* MoBa2O4 (I4/mmm, tetragonal): PBEsol+DMFT at 600 K relative spectral weight of the magnetic ions at the poorer edge of that gap 0.00 %
* RuCoLaCaO6 (P21, monoclinic), double counting: following, kelvin: 600: PBEsol+DMFT at 600 K relative spectral weight of the magnetic ions at the poorer edge of that gap 37 %